crystal	space group	system	functional	remark	substitution energy E_sub [eV]
PtNi2Al3	P4/mmm, tetragonal	point defect Cd_Al (14-fold site), 1/12 substitution	PET-MAD-S 1.6 (machine-learned potential)	-	1.5
Cd5ZnS4Te2	P3m1	Br substituting for Te (site 2 of 2), 1 in 8	vdW-DF3-opt1	doubtful: it includes the strain energy of another functional's geometry	-0.5
Ta5Nb2MoC8	C2/m	Ti substituting for Ta (site 1 of 4), 1 in 10	PET-OMat-S (machine-learned potential)	-	-0.8
Ge5Si9C2	Cm, monoclinic	point defect Pb_Si (site 6 of 9), 1/27 substitution	SCAN+rVV10	doubtful: it includes the strain energy of another functional's geometry	1.6
lithium niobate-type MgTiO3	-	point defect P_Mg, 1/8 substitution	r²SCAN+rVV10	doubtful: it includes the strain energy of another functional's geometry	6.3
AgCuCdGeSe4	I-4, tetragonal	point defect Ga_Cd, 1/4 substitution	r²SCAN	-	0.7
2H delafossite CuAlO2	-	point defect Se_O, 1/16 substitution	PBEsol	-	5.7
Ti4W4C5	R3m, rhombohedral	point defect O_C (site 2 of 3), 1/10 substitution	PBEsol	-	-2.0
Ta2Si	I4/mcm, tetragonal	point defect Bi_Si, 1/8 substitution	r²SCAN-L	-	5.1
WC-type NbN	P-6m2, hexagonal	point defect Mo_Nb, 1/18 substitution	r²SCAN	-	1.4
trirutile-type MgBi2O6	-	point defect Zn_Bi, 1/8 substitution	r²SCAN-L	doubtful: it includes the strain energy of another functional's geometry	3.7
β-InSe	-	point defect Au_In, 1/16 substitution	r²SCAN+rVV10	doubtful: it includes the strain energy of another functional's geometry	2.2
In4GaP2Sb3	P1, triclinic	point defect Zn_In (site 1 of 4), 1/16 substitution	r²SCAN	doubtful	0.4
NaBaIrH6	F-43m, cubic	point defect Mn_Ir, 1/4 substitution	PET-OMat-S (machine-learned potential)	-	2.4
BaPtN	P4_2/mmc, tetragonal	point defect Au_Pt, 1/8 substitution	PBEsol	-	1.2
L12 TiPd3	Pm-3m	Ru substituting for Ti, 1 in 8	r²SCAN	-	3.1
stannite Cu2ZnSiTe4	-	point defect Sn_Si, 1/4 substitution	HSE06	doubtful: it includes the strain energy of another functional's geometry	-0.2
Bi2Ge3O9	P63/m	Ir substituting for Bi, 1 in 4	r²SCAN+rVV10	-	4.8
TiAl3-type Pd3In	I4/mmm	Tl substituting for In, 1 in 8	HSE06	-	1.0
ZrNi2Si2	I4/mmm	Ru substituting for Si, 1 in 10	r²SCAN	-	2.7
cubic Nb3Sn	-	point defect Pt_Sn, 1/8 substitution	PBEsol	-	-0.7
LaYBiTe	R3m	P substituting for Te, 1 in 7	r²SCAN+D3(BJ)	-	-0.2
Y2Sc6O	Fm-3m, cubic	point defect N_O, 1/4 substitution	PBEsol	-	2.3
Ta3Sn	Pm-3n	W substituting for Ta, 1 in 24	PET-OMAD-S (machine-learned potential)	-	0.4